First-principles data

RuBi₂(120) surface in Pnnm, No. 58 by r2SCAN+rVV10 → γ_surf 1.24 J m⁻²
ordered CoGe₀.₂₅Si₁.₇₅(110) surface in P4̄3m, No. 215, non-spin-polarized by r2SCAN meta-GGA → γ_surf 1.79 J m⁻²